Formula; Case; Theory; Remark; Last normal stress before it first gives way [GPa]
Zr substituting for Ni at the Σ9 (221)[1-10] symmetric tilt grain boundary in CsCl-type NiAl; one Zr atom per 0.25 nm² of boundary, pulled along its normal at 0 K with the lateral lattice held, 56-site bicrystal 4.0 Å across at its narrowest with boundaries 14 Å apart; RPBE; "not checked against measurements; a lower structure of the boundary may exist"; 9.0